Compound & System & Theory & Surface energy [J/m2] \\
\hline
anti-NiAs-type niobium mononitride(11-20) slab & 7.5 Å slab & GGA-PBE & 2.5 \\